We ran r2SCAN with HSE06 band edges on TaSi2 on Cd2SeTe(110) (remark: this method failed a lab check: a barrier's change between two contacts on one III–V crystal; this method failed a lab check: a barrier's change between two nitrides or other such compounds on Si or Ge) and found that its n-type barrier height is 0.29 eV and its p-type barrier height is 0.80 eV. When P63/mmc Ta2GaC(0001) on Immm CsS(011) is calculated with r2SCAN+rVV10 with HSE06 band edges (remark: this method failed a lab check: a barrier's change between two metals on one substrate), the n-type barrier height is 2.60 eV and the p-type barrier height is 0.11 eV. When the Hf5Al3N(10-10)/Cu2SnS3(010) contact is calculated with r2SCAN+rVV10 with HSE06 band edges (remark: this method failed a lab check: a barrier's change between two metals on one substrate), the n-type barrier height is -0.23 eV and the p-type barrier height is 0.83 eV. We ran r2SCAN+rVV10 with HSE06 band edges on the Sn(100)–diamond-type C(110) interface and found that its n-type barrier height is 4.05 eV. When the VN(100)/CdTe(100) contact is calculated with r2SCAN+rVV10 with HSE06 band edges (remark: this method failed a lab check: a barrier's change between two metals on one substrate), the n-type barrier height is 0.10 eV and the p-type barrier height is 1.19 eV. We ran r2SCAN+rVV10 with HSE06 band edges on the Ag(001)–LaAlO3(11−20) interface and found that its n-type barrier height is 1.45 eV. When ScNiGa2 on top of CdZnTe2(110) is calculated with r2SCAN with HSE06 band edges (remark: this method failed its lab check), the n-type barrier height is 0.35 eV and the p-type barrier height is 1.13 eV. When PdCoO2 on AlGaN2(0001) is calculated with r2SCAN with HSE06 band edges (remark: this method failed its lab check), the n-type barrier height is 1.62 eV and the p-type barrier height is 2.56 eV. We ran r2SCAN with hybrid band edges on Zr0.9Al0.1O1.19N0.51 on a GaN substrate (remark: a learned potential made the glass; this method failed a lab check: barrier for electrons) and found that its conduction-edge offset (barrier for electrons) is 0.692 eV. We ran r2SCAN+rVV10 with HSE06 band edges on the Ga(010)–Mg-terminated KMgF3(001) interface and found that its n-type barrier height is 5.08 eV. We ran r2SCAN with HSE06 band edges on TiB on InGaP2(110) (remark: this method failed its lab check) and found that its n-type barrier height is 0.86 eV and its p-type barrier height is 0.87 eV. We ran r2SCAN with HSE06 band edges on ZrSi2 on H-terminated diamond(001) (remark: this method failed its lab check) and found that its n-type barrier height is 3.42 eV and its p-type barrier height is 1.88 eV. We ran r2SCAN+rVV10 with HSE06 band edges on the Bi(0001)–LaPO4(010) interface and found that its n-type barrier height is 3.81 eV. When Mo on top of CdS(0001) is calculated with r2SCAN with HSE06 band edges (remark: this method failed a lab check: a barrier's change between two contacts on one III–V crystal; this method failed a lab check: a barrier's change between two nitrides or other such compounds on Si or Ge), the n-type barrier height is -0.06 eV and the p-type barrier height is 2.22 eV. When the PtSb(10-10)/SiSe2(010) contact is calculated with r2SCAN+rVV10 with HSE06 band edges (remark: this method failed a lab check: a barrier's change between two metals on one substrate), the n-type barrier height is 0.96 eV and the p-type barrier height is 1.70 eV. We ran r2SCAN with HSE06 band edges on Mg on top of Ge(111) and found that its n-type barrier height is 0.53 eV and its p-type barrier height is 0.13 eV. We ran r2SCAN with hybrid band edges on Ta0.7Sc0.3O2.2 on a GaN substrate (remark: a learned potential made the glass; this method failed a lab check: barrier for electrons) and found that its conduction-edge offset (barrier for electrons) is 1.565 eV. When the BaAg5(11-21)/ZnPdF6(01-12) contact is calculated with r2SCAN+rVV10 with HSE06 band edges (remark: this method failed a lab check: a barrier's change between two metals on one substrate), the n-type barrier height is 0.53 eV and the p-type barrier height is 3.37 eV. We ran r2SCAN+rVV10 with HSE06 band edges on Cmcm LaRh(010) on Pm-3m KNiF3(100) (remark: this method failed a lab check: a barrier's change between two metals on one substrate) and found that its n-type barrier height is 1.88 eV and its p-type barrier height is 4.36 eV. When La on top of Ge(111) is calculated with r2SCAN with HSE06 band edges, the n-type barrier height is 0.45 eV and the p-type barrier height is 0.20 eV. When ScGa2 on top of AlP(001) is calculated with r2SCAN with HSE06 band edges (remark: this method failed its lab check), the n-type barrier height is 0.33 eV and the p-type barrier height is 1.93 eV. We ran r2SCAN+rVV10 with HSE06 band edges on the Zn(0001)–NaCl(001) interface and found that its n-type barrier height is 2.97 eV. We ran r2SCAN with HSE06 band edges on Sc2Pt on top of AlAs(110) (remark: this method failed its lab check) and found that its n-type barrier height is 0.51 eV and its p-type barrier height is 1.49 eV. When the ZrGe2(010)/tetragonal HfO2(100) contact is calculated with r2SCAN+rVV10 with HSE06 band edges (remark: this method failed a lab check: a barrier's change between two metals on one substrate), the n-type barrier height is 1.69 eV and the p-type barrier height is 4.61 eV. We ran r2SCAN+rVV10 with HSE06 band edges on the Ti3SiC2(0001)/LaNbO4(110) contact (remark: this method failed a lab check: a barrier's change between two metals on one substrate) and found that its n-type barrier height is 0.70 eV and its p-type barrier height is 4.56 eV. We ran r2SCAN+rVV10 with HSE06 band edges on the Ru(0001)/1L-ZrSe3 junction (remark: the sheet didn't stay whole; this method failed a lab check: a barrier's change between two contacts, against spectra) and found that its n-type barrier height is 0.124 eV and its p-type barrier height is 1.10 eV. We ran r2SCAN+rVV10 with HSE06 band edges on the hexagonal C(0001)/FeP2(010) contact (remark: this method failed a lab check: a barrier's change between two metals on one substrate) and found that its n-type barrier height is 0.38 eV and its p-type barrier height is 1.23 eV. We ran r2SCAN+rVV10 with HSE06 band edges on Pnma SrRuO3(100) on R3c BiFeO3(11-20) (remark: this method failed a lab check: a barrier's change between two metals on one substrate) and found that its n-type barrier height is 1.41 eV and its p-type barrier height is 1.97 eV. We ran r2SCAN+rVV10 with HSE06 band edges on the Pt(111)/SrCaSi(001) contact (remark: this method failed a lab check: a barrier's change between two metals on one substrate) and found that its n-type barrier height is 0.60 eV and its p-type barrier height is 0.24 eV. When the Cu3Au(111)–polar orthorhombic hafnia-type HfO2(210) interface is calculated with r2SCAN+rVV10 with HSE06 band edges, the n-type barrier height is 2.81 eV. When Ti0.9Ba0.1O1.9 on a GaN substrate is calculated with r2SCAN with hybrid band edges (remark: a learned potential made the glass; this method failed a lab check: barrier for electrons), the conduction-edge offset (barrier for electrons) is 0.873 eV. We ran r2SCAN+rVV10 with HSE06 band edges on the Au(001)–layered boron nitride-type BN(0001) interface and found that its n-type barrier height is 3.54 eV.